DFT results

BaAu3Tl3 intermetallic in Pmmn was studied in HISS, where its average DOS within approximately ±0.4 eV of the Fermi level equals 0.343 states/eV per atom. Within HSE12, nickel substituting for gold (Ni(Au)) in lanthanum gold silver germanide LaAuAgGe2 in I-4m2 (dopant: Ni, 20%) is found to have an average DOS within approximately ±0.4 eV of the Fermi level of 0.233 states/eV per atom. Within MACE-MPA-0 (machine-learned potential), La6CSb2 in Fm-3m is found to have a volume of 28.3 Å³/atom. Within r2SCAN, ruthenium substituting for cobalt (Ru(Co)) (site 1 of 3) in hafnium cobalt boride Hf2Co5B4 in Fmmm (sublattice concentration 1/15) is found to have an average DOS within approximately ±0.4 eV of the Fermi level of 0.455 states/eV per atom. The (0001) face of quartz (silicon dioxide) in P3221 (t_film = 5.5 Å) was studied in PBEsol, where its ionization potential (IP) equals 8.25 eV. In experiments on SiO2 (amorphous), the ionisation energy is 9.4 eV. Within BLYP, the (11-20) face of SrAgBi intermetallic in R-3m (t_film = 10.0 Å) is found to have a WF of 2.89 eV. Within vdW-DF3-opt2, a neutral missing selenium atom (v(Se)) (next to 4 Pb and 2 Sn) in PbSnSeTe in Pmm2 (relative to the pure elements, supercell of 32 atoms) (remark: doubtful: it includes the strain energy of another functional's geometry) is found to have a defect formation enthalpy ΔH_f of 2.20 eV. The (001) face of Mg2IrZn2 intermetallic in C2/c (t_film = 6.6 Å) was studied in HSE06 (remark: doubtful), where its average DOS within approximately ±0.2 eV of the Fermi level equals 0.156 states/eV per atom. The (0001) surface of Pt2Au in P-3m1 (7.0 Å film) was studied in rVV10+SOC (remark: doubtful), where its average DOS within approximately ±0.2 eV of the Fermi level equals 1.230 states/eV per atom. Sulfur substituting for oxygen (S(O)) (3-fold site) in ordered Sn0.5Si0.5O2 in Cmmm (sublattice concentration 1/16) was studied in MACE-MPA-0+D3(BJ) (machine-learned potential), where its substitutional energy equals 4.38 eV. Within r2SCAN, a (101) thin film of cadmium(II) oxide (thickness ≈ 10 Å, Zn substituted for the outermost Cd) is found to have an electron affinity χ of 4.74 eV. Within HSE06, ThPo2Br2 in C2/m (remark: doubtful: it includes the strain energy of another functional's geometry) is found to have an E_f of -1.34 eV/atom.